Calculated properties

With HSE06 hybrid DFT, we obtain for La on Al's site next to interstitial Cu in α-Al2O3 (R-3c) (charge +3, spin 1, about C1 symmetry) a total aluminum spin population of -0.01 electrons, a total copper spin population of 1.00 electrons, a total lanthanum spin population of 0.00 electrons and a total oxygen spin population of 1.01 electrons.
Calculations on the reaction Ni(CO)4* → Ni(CO)3* + CO* on Si-terminated NiSi2(111) precovered with 5.2 CH3 per nm² (in-plane cell area 1.15 nm²) with r2SCAN+rVV10//rev-vdW-DF2 (remark: the same calculation in rev-vdW-DF2 missed its lab check on clean surfaces' barriers) yield a forward activation barrier from the adsorbed reactant of 0.37 eV.
With HSE06 on r2SCAN geometries, we obtain for an H atom (neighbours Zn at 1.60 Å (which has 3 O), Zn at 1.77 Å (4 O); nearest O at 2.74 and 2.78 Å) at interstitial H (charge -1; as H on metal; nearest metals Zn at 1.6 Å, Zn at 1.8 Å, In at 2.6 Å, Ga at 3.1 Å and Ga at 3.4 Å) in amorphous oxide with a metal composition of In:Ga:Zn = 2:3:1 (remark: such values missed their lab check, which had only other elements; a learned potential made the glass; usually not the lowest form at this charge; includes a lasting rearrangement of the glass) a ²H NMR quadrupolar coupling parameter C_Q of 0.055 MHz and a quadrupole asymmetry parameter η of 0.69.
With DD-PBE0 on HSE06 geometries, we obtain for Ir on Ga's site in wurtzite GaN (P63mc) (charge -1, spin 3/2, about C3v symmetry, nucleus: Ir with 4 N at 2.11 to 2.14 Å, part of the defect and with the most spin) (remark: transition-metal guests' couplings missed their lab check; much of the isotropic part may be the PAW potential's error; the PAW potential made test molecules' isotropic parts too large; the orbital term is left out, and may be large; the isotropic part lacks core polarization) an isotropic ¹⁹³Ir hyperfine coupling a of -63.6 MHz.
Calculations on a free-standing (-111) slab of monoclinic (P21/c) ZrO2 with 6 cation layers (unpassivated, 44 Å² cell containing 2 Lu_Zr and 1 oxygen vacancy, dopants in the second cation layer from the surface) with one-shot HSE06 on r2SCAN+rVV10 orbitals and geometries (remark: the same calculation in r2SCAN+rVV10 missed its lab check; includes a move of the O vacancy to the surface) yield a segregation energy of Lu from the film's middle, negative if favorable of -0.490 eV per Lu.
With B3LYP-D4/C-PCM, we obtain for the fourth transition state in the aqueous cleavage of the Si-O bond of SiF3-OSi(OH)3 (a cluster model of SiO2) by acid hydrolysis with H3O⁺ (2 further explicit waters, etchant at 1 mol/L, associative path; at this point: H transfer) a r(Si–O_leaving) of 1.973 angstrom and an absolute value of the imaginary frequency of 346 cm^-1.
Calculations on a Zn atom (bonded to 4 O; 2.49 Å from the defect) at an O vacancy with one H 4.2 Å away (charge -1; as H on metal; the missing O was bonded to 2 In and 2 Zn; the metals nearest to the vacant site are In at 1.6 Å, Zn at 2.0 Å, Zn at 2.5 Å, In at 3.1 Å and Zn at 3.3 Å) in amorphous In-Zn-O with In:Zn = 1:2 with LAK on r2SCAN geometries (remark: such values missed their lab check; a learned potential made the glass; it may ionize in a larger cell; metals trap two of the electrons, and in HSE06 such forms are almost never as stable as charge +1) yield a ⁶⁷Zn quadrupolar coupling constant C_Q of 20.9 MHz.
With ωB97M-V/SMD//B3LYP-D4, we obtain for the third TS in the Ge-O bond-breaking reaction between OH⁻(aq) and the GeO model cluster Ge(OH)-OGeOH (3 further explicit waters, etchant at 1 mol/L, associative path; at this point: Ge-O breaks) a Wiberg bond index of the Ge–O bond to the leaving group of 0.03, an IAO charge on the central Ge atom of 0.89 e and a q_IAO(leaving O) of -0.90 e.
Calculations on a free-standing Hf0.5Zr0.5O2 slab (parent phase: polar orthorhombic Pca21, orientation: (101), cation layers: 8) (P ∥ c, Hf/Zr layer-ordered, ε = +1.5% biaxial, 1 OH⁻ on the +P face and 1 H⁺ on the −P face per 38 Å²) with r2SCAN+rVV10 (remark: not checked against measurements) yield a Δd_1,2/d_bulk (cation layers counted from the positive-polarization face) of -23.1 %, a Δd_2,3/d_bulk (cation layers counted from the positive-polarization face) of 8.9 %, a Δd_3,4/d_bulk (cation layers counted from the positive-polarization face) of -2.5 %, a Δd_4,5/d_bulk (cation layers counted from the positive-polarization face) of 1.7 %, a Δd_5,6/d_bulk (cation layers counted from the positive-polarization face) of -2.2 % and a Δd_6,7/d_bulk (cation layers counted from the positive-polarization face) of 5.5 %.
With HSE06 hybrid DFT, we obtain for Hf_La–Y_La in A-La2O3 (charge 0, spin 1/2, about C1 symmetry, nucleus: O with 1 Y at 2.22 Å and 3 La at 2.34 to 2.38 Å, 4.45 Å from the atom with the most spin, mean of 2 alike) a principal component of A(¹⁷O) with the smallest absolute value of 0.55 MHz, a ¹⁷O principal hyperfine coupling constant (middle by magnitude) of 0.65 MHz, a principal component of A(¹⁷O) with the largest absolute value of -10.8 MHz and an A_iso^core(¹⁷O) of 2.73 MHz.
With rev-vdW-DF2, we obtain for gaseous Mg(C9H15BN)2 (C9H15BN has SMILES CC1=CB(N(C)C)C=C(C)[CH-]1) (from the crystal structure (P21/c, Z = 2, primitive cell)) a dipole moment μ of 0.49 D, a lowest harmonic wavenumber of 9 cm^-1, an average Mg-B bond distance of 2.454 angstrom and an average Mg-C bond distance of 2.395 angstrom.
Calculations on the reaction O-AlMe(OiPr)* + OH → O-Al(OH)(OiPr)* + Me (ligand's substitution by a radical; following O-H* + AlMe2(OiPr) → O-AlMe(OiPr)* + CH4; the grafted Al is bonded to one O and one OH of the surface) on hydroxylated α-cristobalite SiO2(101) with 4.9 single silanols per nm² (A = 1.63 nm² per surface cell) with ωB97M-V//r2SCAN+rVV10 with a CCSD(T) cluster correction (remark: not checked against measurements; a barrierless path may exist; the saddle may be that of another motion) yield a ΔE‡ measured from the infinitely separated reactants of -1.30 eV and an E_b,rev referenced to the adsorbed products of 1.02 eV.
With r2SCAN+rVV10, we obtain for the reaction SiH3(NiPr2) → SiH3* + NiPr2* (dissociative adsorption) on bare InP(110) (1.47 nm² cell) a transition-state Bader charge of the reacting In atom of 1.06 e, a transition-state Bader charge of the reacting P atom of -1.03 e, a transition-state Bader charge of the reacting Si atom of 2.67 e and a transition-state Bader charge of the reacting N atom of -1.28 e.
Calculations on O diffusion along the coherent interface of Cu(111) with two sheets of h-BN (1:1 coincidence cell, rotation angle 0°, BN strained by 0.7% and 0.7%) with RPBE+D4 (remark: the same calculation in r2SCAN missed its lab check; an idealized interface) yield an energy barrier for interstitial oxygen migration parallel to [-101] of 0.65 eV and an energy barrier for interstitial oxygen migration parallel to [1-21] of 0.65 eV.
With r2SCAN+rVV10, we obtain for a Si atom (in C6H18N3Si; bonded to 3 N, and to N of the surface) of the adsorbed product of the step N-H* + SiH(NMe2)3 → N-Si(NMe2)3* + H2 on (0001) surface of β-Si3N4 with NH2 and NH coverages of 6.0 and 6.0 nm⁻² (surface concentration Γ = 0.67 nm⁻²) (remark: the product may have lower forms) a length of the Si–N bond of 1.73 angstrom, a Si–N bond length to the surface of 1.72 angstrom and a height h above the top non-H atom of the adsorbate-free slab of 1.8 angstrom.
Calculations on an O atom (bonded to 1 In and 3 Zn; 2.77 Å from the defect) at interstitial H (charge -1; as H on metal; nearest metals In at 1.8 Å, In at 1.9 Å, Zn at 2.9 Å, Zn at 3.0 Å and Zn at 3.2 Å) in amorphous In-Zn-O with In:Zn = 1:1 with LAK on r2SCAN geometries (remark: such values missed their lab check; a learned potential made the glass; usually not the lowest form at this charge) yield a nuclear quadrupole coupling constant C_Q of ¹⁷O of 2.21 MHz.
Calculations on La on Ta's site in Ta4N3 (I4/mmm) (vacancy-ordered rock-salt structure, the lowest of the inequivalent sites) with optB86b-vdW on r2SCAN geometries (remark: not checked against measurements) yield a solution energy of La relative to bulk La and bulk Ta of 1.40 eV.
Calculations on InAs (F-43m) with N on 6.25% of the As sites (1.1×10²¹ cm⁻³) (periodic array of neutral dopants, at the undoped r2SCAN+rVV10 lattice, no spin-orbit coupling) with HSE06 on r2SCAN geometries (remark: not checked against measurements) yield a calculated host E_g without dopants of 0.382 eV.
Calculations on the water-solvated [Zr(C7H3NO4)(OH)2(H2O)2] complex (pentagonal bipyramidal, singlet, ligand bound by 2 carboxyl O and 1 ring N; ligand, in any protonation state: dipicolinate) with ωB97M-V/SMD//B3LYP-D4 with no outer waters yield an intrinsic atomic orbital partial charge on zirconium of 1.71 e, an intrinsic atomic orbital charge on the dipicolinate ligand of -1.17 e, a ⟨q_IAO⟩ of the H₂O ligands of 0.18 e, a mean IAO charge of the hydroxo ligands of -0.45 e and a net atomic charge of the most positive H from IAO population analysis of 0.442 e.
Calculations on a free-standing 1.83 nm thick (112) film of Pt2Si (I4/mmm) (9 atomic layers) with RPBE on rescaled r2SCAN geometries yield a density of states at the Fermi level of 0.293 states/(eV atom).
Calculations on a 4-atom Fe cluster on a free monolayer of MoS2, with one top S in 16 missing with r2SCAN+rVV10 (remark: this method missed its lab check; reactions weren't searched for, so a lower one may exist) yield an energy of the surface-bond-breaking configuration relative to the lowest-energy intact configuration of -1.22 eV.
Calculations on an F atom (bonded to Xe) of intact adsorbed XeF2 on HfO2(001) (monoclinic, hydroxylated, bridging OH at 7.6 nm⁻²) (surface concentration Γ = 0.95 nm⁻²) with HSE06 ΔSCF on r2SCAN+rVV10 geometries (remark: not checked against measurements; at best metastable, as a reacted form is lower; less sure, as electrons probably drifted into a level that the hole pulls down) yield a F 1s XPS chemical shift referenced to the F atom bonded to Xe in the free XeF2 molecule of -0.81 eV.
With RPBE, we obtain for Au_3 on clean RuO2(110) (unreacted with the surface) (remark: the same calculation in r2SCAN+rVV10 missed its lab check; the slab's magnetism may be an artefact) an E_upright/heaped − E_flat of -0.60 eV.
Calculations on vacancy-mediated migration of Ag in NbN (No. 187) (N-site substitutional–vacancy pair, vacancy also on the N site) with r2SCAN meta-GGA (remark: not checked against measurements; the host rearranges differently round the pair and the lone vacancy) yield a vacancy–solute binding energy, positive for attraction of 0.76 eV.
Calculations on the etch step (*Ge)2(*GeH)Ge(OH) + H2O(g) + H2O(g) → (*Ge)(*GeH)Ge(OH)2 + *GeH + H2O(g) (H2O breaking the Ge-Ge back bond, with a second H2O as the proton's relay) on germanium (100) surface in the 2×1 reconstruction with one hydrogen atom at each end of every dimer (simulation cell of 1.28 nm²) with r2SCAN+rVV10 yield a lower bound on the wavenumber of the unstable (imaginary) mode at the TS of 885 cm^-1.
With HSE06 on r2SCAN geometries, we obtain for an In atom (bonded to 6 O at 2.12 to 2.28 Å) (the higher in coupling of 2 such) in amorphous oxide with a metal composition of In:Ga:Zn = 4:1:1 (quenched structure 6, no defects) (remark: such values missed their lab check, which had only other elements; a learned potential made the glass) an indium-115 quadrupolar coupling C_Q of 179 MHz.
Calculations on the dissociation of adsorbed HCOOH into adsorbed COOH and H on (CH3)3CN-precovered Mo(110) (1.7 (CH3)3CN per nm²) (in-plane cell area 1.75 nm²) with optB88-vdW//rev-vdW-DF2 (remark: the same calculation in rev-vdW-DF2 missed its lab check on clean surfaces' barriers; any barrier to entering the layer is left out) yield an E_TS − E(gas-phase reactant) of -1.35 eV.
Calculations on an N vacancy near the interface of HfO2 on GaN(0001) (6.2 Å into the GaN from interface 2, the N face, (000-1), of GaN against HfO2, at a site bonded to 4 Ga) with HSE06 hybrid DFT (remark: one site in one model; this method missed its lab check) yield an isotropic 69Ga hyperfine splitting constant of the atom bearing the most spin density, in the +2 charge state of 87.5 MHz.
Calculations on Sn-alloyed polar Pca2₁ Hf0.5Zr0.5O2 with Sn on 6.25% of cation sites ((001) film under 0% biaxial strain, one quasirandom Hf15Zr15Sn2O64 supercell, lowest of the unconstrained polarization-reversal paths found, 32 f.u. reversed) with r2SCAN+rVV10 yield a V/N_cation at the transition state of 33.52 Å³ and a calculated band gap (at the transition state) of 4.3 eV.
Calculations on SiH2CH3/CoSi2(111) (Si-terminated) with 3.4 EtCp/nm² preadsorbed (in-plane cell area 1.49 nm²) with RPBE//rev-vdW-DF2 (remark: the same calculation in rev-vdW-DF2 missed its lab check on clean surfaces; the layer has a lower arrangement that the search missed; the clean surface's cell may differ in width) yield a change in adsorbate binding energy from the clean surface (positive = weakened, negative = strengthened) of 0.52 eV.
With r2SCAN on r2SCAN+rVV10 geometries, we obtain for a C atom (in C6H16HfN2; bonded to 3 H and N; one of 2 alike) of the adsorbed product of the step O-H* + O-Hf(NEtMe)3* → (O)2Hf(NEtMe)2* + HNEtMe (earlier: Hf(NEtMe)4 binds at O-H and loses NEtMe as HNEtMe) on amorphous Ta2O5 with 4.7 OH per nm² (coverage 0.79 per nm²) (remark: one small patch, and a learned potential made the glass; the surface is metastable, as it has a lower form; the product may have lower forms) a net Bader charge of the carbon atom in the ground state of 0.34 e, a final-state Bader charge of C, including the core-hole charge of -0.75 e, a change in adsorbate Bader electron population from the ground state to the core-hole state (overestimates electron transfer) of 0.13 and a max–min spread in initial-state C 1s chemical shifts among like atoms of 0.24 eV.
With r2SCAN meta-GGA, we obtain for a Ga atom (neighbours O at 1.86, 1.88 and 1.92 Å; H at 1.57 Å; nearest metal Zn at 2.85 Å; 1.57 Å from the defect) at an O vacancy holding two H (charge 0; as two H on metals; the missing O was bonded to 2 Ga and 2 Zn; nearest metals Zn at 1.9 Å, Ga at 2.0 Å, Ga at 2.1 Å, Zn at 2.4 Å and Zn at 3.4 Å) in amorphous In-Ga-Zn oxide (In:Ga:Zn = 1:3:2) (remark: such values missed their lab check; a learned potential made the glass) a gallium-71 quadrupolar coupling C_Q of 22.6 MHz and a quadrupole asymmetry parameter η of 0.87.